Computed values

Task: estimate the rev-vdW-DF2 result for the reaction Co(iPr-dad)2(g) + 8 SiH2Cl2(g) → CoSi2(s) + 6 SiCl2(g) + 6 C2H2(g) + 4 HCN(g) + 14 H2(g) + 4 HCl(g) (iPr-dad: 1,4-diisopropyl-1,4-diazabutadiene) (remark: this method missed its lab check, putting depositions too far uphill).
Answer: reaction energy without zero-point or thermal corrections 33.58 eV, ΔG_rxn (200 °C, each gas at 1 bar) 13.30 eV, ΔG_rxn (300 °C, each gas at 1 bar) 9.75 eV and ΔG_rxn (400 °C, each gas at 1 bar) 6.16 eV

Task: estimate the rev-vdW-DF2 result for the reaction 2 MoCl4(g) + 2 N2H4(g) → Mo2N(s) + 3/2 N2(g) + 8 HCl(g) (remark: this method missed its lab check, putting depositions too far uphill).
Answer: reaction energy without zero-point or thermal corrections -0.63 eV, ΔG_rxn (200 °C, each gas at 1 bar) -4.74 eV, ΔG_rxn (300 °C, each gas at 1 bar) -5.41 eV and ΔG_rxn (400 °C, each gas at 1 bar) -6.08 eV

Q: What does optB88-vdW//rev-vdW-DF2 give for the reaction MoH2Cp2(g) + 3 SiH3Cl(g) → MoSi2(s) + cyclo[CH(SiCl3)CHCHCHCH](g) + CpH(g) + 5 H2(g) (remark: this method missed its lab check, putting depositions too far uphill)?
A: The reaction energy without zero-point or thermal corrections is -1.51 eV, the ΔG_rxn (200 °C, each gas at 1 bar) is -3.13 eV, the ΔG_rxn (300 °C, each gas at 1 bar) is -3.44 eV and the ΔG_rxn (400 °C, each gas at 1 bar) is -3.76 eV.

Q: What does RPBE//rev-vdW-DF2 give for the reaction Cu(acac)2(g) → Cu(s) + 9/2 C(s) + 2 CO2(g) + 7/2 CH4(g) (acac: acetylacetonate) (remark: this method missed its lab check, putting depositions too far uphill)?
A: The reaction energy without zero-point or thermal corrections is -3.61 eV, the ΔG_rxn (200 °C, each gas at 1 bar) is -6.57 eV, the ΔG_rxn (300 °C, each gas at 1 bar) is -7.13 eV and the ΔG_rxn (400 °C, each gas at 1 bar) is -7.67 eV.

Q: What does rev-vdW-DF2 give for the reaction Ti(N(CH3)2)2Cl2(g) + 3/2 N2H4(g) → TiN(s) + 2 CH3NCH2(g) + 2 HCl(g) + 2 NH3(g) (remark: this method missed its lab check, putting depositions too far uphill)?
A: The reaction energy without zero-point or thermal corrections is 0.35 eV, the ΔG_rxn (200 °C, each gas at 1 bar) is -2.34 eV, the ΔG_rxn (300 °C, each gas at 1 bar) is -2.81 eV and the ΔG_rxn (400 °C, each gas at 1 bar) is -3.27 eV.

Q: What does r2SCAN+rVV10//rev-vdW-DF2 give for the reaction WF6(gas) + 3/2 N2H4(gas) ⟶ W(solid) + 3/2 N2(gas) + 6 HF(gas) (remark: this method missed its lab check, putting depositions too far uphill)?
A: The reaction energy without zero-point or thermal corrections is 2.84 eV, the ΔG_rxn (200 °C, each gas at 1 bar) is -0.87 eV, the ΔG_rxn (300 °C, each gas at 1 bar) is -1.57 eV and the ΔG_rxn (400 °C, each gas at 1 bar) is -2.27 eV.

Q: What does optB88-vdW//rev-vdW-DF2 give for the reaction NiCp(NO)(g) + 5/2 N2H4(g) → Ni(s) + 5 HCN(g) + 5 H2(g) + NO(g) (remark: this method missed its lab check, putting depositions too far uphill)?
A: The reaction energy without zero-point or thermal corrections is 5.75 eV, the ΔG_rxn (200 °C, each gas at 1 bar) is -0.82 eV, the ΔG_rxn (300 °C, each gas at 1 bar) is -1.89 eV and the ΔG_rxn (400 °C, each gas at 1 bar) is -2.97 eV.

Q: What does RPBE//rev-vdW-DF2 give for the reaction 5 TiCpCl3(g) + 27/2 Si2Cl6(g) + 5/2 H2(g) → Ti5Si3(s) + 24 SiCl4(g) + 5 CpH(g) (remark: this method missed its lab check, putting depositions too far uphill)?
A: The reaction energy without zero-point or thermal corrections is 4.15 eV, the ΔG_rxn (200 °C, each gas at 1 bar) is -0.22 eV, the ΔG_rxn (300 °C, each gas at 1 bar) is -1.04 eV and the ΔG_rxn (400 °C, each gas at 1 bar) is -1.82 eV.

Q: What does optB88-vdW//rev-vdW-DF2 give for the reaction Ru(Me-amd)2(CO)2(g) + HCHO(g) → Ru(s) + 2 C2H2(g) + 4 HCN(g) + 3 CO(g) + 6 H2(g) (Me-amd: N,N'-dimethylacetamidinate) (remark: this method missed its lab check, putting depositions too far uphill)?
A: The reaction energy without zero-point or thermal corrections is 14.20 eV, the ΔG_rxn (200 °C, each gas at 1 bar) is 3.61 eV, the ΔG_rxn (300 °C, each gas at 1 bar) is 1.80 eV and the ΔG_rxn (400 °C, each gas at 1 bar) is -0.03 eV.

Q: What does r2SCAN+rVV10//rev-vdW-DF2 give for the reaction Cu(hfac)2(g) + Si2H6(g) → Cu(s) + 2 SiH3OC(CF3)(CHC(CF3)(O))(g) (hfac: hexafluoroacetylacetonate) (remark: this method missed its lab check, putting depositions too far uphill)?
A: The reaction energy without zero-point or thermal corrections is -1.43 eV, the ΔG_rxn (200 °C, each gas at 1 bar) is -1.55 eV, the ΔG_rxn (300 °C, each gas at 1 bar) is -1.58 eV and the ΔG_rxn (400 °C, each gas at 1 bar) is -1.62 eV.

Task: estimate the optB88-vdW//rev-vdW-DF2 result for the reaction Zr(N(CH3)2)3Cp(g) + 2 SiH4(g) → ZrSi2(s) + 3 CH3NCH2(g) + 5/2 C2H4(g) + 3 H2(g) (remark: this method missed its lab check, putting depositions too far uphill).
Answer: reaction energy without zero-point or thermal corrections 3.99 eV, ΔG_rxn (200 °C, each gas at 1 bar) -0.04 eV, ΔG_rxn (300 °C, each gas at 1 bar) -0.82 eV and ΔG_rxn (400 °C, each gas at 1 bar) -1.60 eV

Task: estimate the optB88-vdW//rev-vdW-DF2 result for the reaction HfF4(g) + 5 SiHCl3(g) → HfSi(s) + 4 SiCl3F(g) + H2(g) + 3 HCl(g) (remark: this method missed its lab check, putting depositions too far uphill).
Answer: reaction energy without zero-point or thermal corrections 2.49 eV, ΔG_rxn (200 °C, each gas at 1 bar) 1.52 eV, ΔG_rxn (300 °C, each gas at 1 bar) 1.33 eV and ΔG_rxn (400 °C, each gas at 1 bar) 1.14 eV

Q: What does r2SCAN+rVV10//rev-vdW-DF2 give for the reaction 3/4 ZrSi2(s) + SiHCl3(g) → 5/2 Si(s) + 3/4 ZrCl4(g) + 1/2 H2(g) (remark: this method missed its lab check, putting depositions too far uphill)?
A: The reaction energy without zero-point or thermal corrections is -0.46 eV, the ΔG_rxn (200 °C, each gas at 1 bar) is -0.63 eV, the ΔG_rxn (300 °C, each gas at 1 bar) is -0.66 eV and the ΔG_rxn (400 °C, each gas at 1 bar) is -0.69 eV.

Q: What does RPBE//rev-vdW-DF2 give for the reaction TaCl5(g) + H2(g) + NH3(g) → TaN(s) + 5 HCl(g) (remark: this method missed its lab check, putting depositions too far uphill)?
A: The reaction energy without zero-point or thermal corrections is 2.58 eV, the ΔG_rxn (200 °C, each gas at 1 bar) is 1.14 eV, the ΔG_rxn (300 °C, each gas at 1 bar) is 0.90 eV and the ΔG_rxn (400 °C, each gas at 1 bar) is 0.65 eV.

Task: estimate the optB88-vdW//rev-vdW-DF2 result for the reaction Ir(CH2CHCHCH2)Cp(g) → Ir(s) + 9/2 C2H2(g) + H2(g) (remark: this method missed its lab check, putting depositions too far uphill).
Answer: reaction energy without zero-point or thermal corrections 8.53 eV, ΔG_rxn (200 °C, each gas at 1 bar) 4.48 eV, ΔG_rxn (300 °C, each gas at 1 bar) 3.75 eV and ΔG_rxn (400 °C, each gas at 1 bar) 3.02 eV

Task: estimate the optB88-vdW//rev-vdW-DF2 result for the reaction 13/5 Ti5Si3(s) + SiCl4(g) → 11/5 Ti5Si4(s) + 2 TiCl2(s) (remark: not checked against measurements).
Answer: reaction energy without zero-point or thermal corrections -3.99 eV, ΔG_rxn (200 °C, each gas at 1 bar) -2.81 eV, ΔG_rxn (300 °C, each gas at 1 bar) -2.58 eV and ΔG_rxn (400 °C, each gas at 1 bar) -2.36 eV

Task: estimate the rev-vdW-DF2 result for the reaction Cu(hfac)(cod)(g) + 3/2 Al(CH3)2Cl(g) + 7/3 H2(g) → CuAl(s) + 1/2 AlCl3(g) + cod(g) + 7/3 C2H2(g) + 2 CO(g) + 4/3 CH3(g) + 6 HF(g) (cod: 1,5-cyclooctadiene, hfac: hexafluoroacetylacetonate) (remark: this method missed its lab check, putting depositions too far uphill).
Answer: reaction energy without zero-point or thermal corrections 7.37 eV, ΔG_rxn (200 °C, each gas at 1 bar) 0.96 eV, ΔG_rxn (300 °C, each gas at 1 bar) -0.32 eV and ΔG_rxn (400 °C, each gas at 1 bar) -1.58 eV

Q: What does RPBE//rev-vdW-DF2 give for the reaction Sc(Me-amd)Cp2(g) + 1/2 Si2Cl6(g) → ScSi(s) + 2 CpH(g) + 2 C2H2(g) + N2(g) + 3 HCl(g) (Me-amd: N,N'-dimethylacetamidinate) (remark: this method missed its lab check, putting depositions too far uphill)?
A: The reaction energy without zero-point or thermal corrections is 8.99 eV, the ΔG_rxn (200 °C, each gas at 1 bar) is 3.75 eV, the ΔG_rxn (300 °C, each gas at 1 bar) is 2.80 eV and the ΔG_rxn (400 °C, each gas at 1 bar) is 1.86 eV.

Q: What does rev-vdW-DF2 give for the reaction Pt(MeCp)(CH3)3(g) + CH3CH2OH(g) → Pt(s) + cyclo[C(CH2)CHCHCHCH](g) + CH3CHO(g) + 3 CH4(g) (remark: this method missed its lab check, putting depositions too far uphill)?
A: The reaction energy without zero-point or thermal corrections is -1.06 eV, the ΔG_rxn (200 °C, each gas at 1 bar) is -3.18 eV, the ΔG_rxn (300 °C, each gas at 1 bar) is -3.57 eV and the ΔG_rxn (400 °C, each gas at 1 bar) is -3.95 eV.

Task: estimate the RPBE//rev-vdW-DF2 result for the reaction ZrCpCl3(g) + 35/2 Al(CH3)3(g) → ZrAl3(s) + 23/2 AlCp(g) + 3 AlCl(g) + 105/2 H2(g) (remark: this method missed its lab check, putting depositions too far uphill).
Answer: reaction energy without zero-point or thermal corrections 44.11 eV, ΔG_rxn (200 °C, each gas at 1 bar) 14.18 eV, ΔG_rxn (300 °C, each gas at 1 bar) 9.67 eV and ΔG_rxn (400 °C, each gas at 1 bar) 5.09 eV

Task: estimate the rev-vdW-DF2 result for the reaction Cu(hfac)(vtms)(g) + 2 Al(CH3)3(g) → CuAl2(s) + vtms(g) + 11/16 CF2CCHCCF(g) + 63/16 CH3F(g) + 2 CO(g) + 13/8 CH4(g) (hfac: hexafluoroacetylacetonate, vtms: vinyltrimethylsilane, SiC5H12) (remark: this method missed its lab check, putting depositions too far uphill).
Answer: reaction energy without zero-point or thermal corrections 4.28 eV, ΔG_rxn (200 °C, each gas at 1 bar) -0.12 eV, ΔG_rxn (300 °C, each gas at 1 bar) -1.00 eV and ΔG_rxn (400 °C, each gas at 1 bar) -1.86 eV

Q: What does r2SCAN+rVV10//rev-vdW-DF2 give for the reaction TaH3Cp2(g) + Si2Cl6(g) + 19/6 H2(g) → TaSi2(s) + 10/3 CH3CCH(g) + 6 HCl(g) (remark: this method missed its lab check, putting depositions too far uphill)?
A: The reaction energy without zero-point or thermal corrections is 8.67 eV, the ΔG_rxn (200 °C, each gas at 1 bar) is 5.09 eV, the ΔG_rxn (300 °C, each gas at 1 bar) is 4.35 eV and the ΔG_rxn (400 °C, each gas at 1 bar) is 3.62 eV.

Q: What does RPBE//rev-vdW-DF2 give for the reaction 11/3 Ni2Al3(s) + Ni(acac)2(g) → 4/3 Al2O3(s) + 25/3 NiAl(s) + 13/2 C(s) + 7/2 CH4(g) (acac: acetylacetonate) (remark: this method missed its lab check, putting depositions too far uphill)?
A: The reaction energy without zero-point or thermal corrections is -13.19 eV, the ΔG_rxn (200 °C, each gas at 1 bar) is -14.42 eV, the ΔG_rxn (300 °C, each gas at 1 bar) is -14.61 eV and the ΔG_rxn (400 °C, each gas at 1 bar) is -14.80 eV.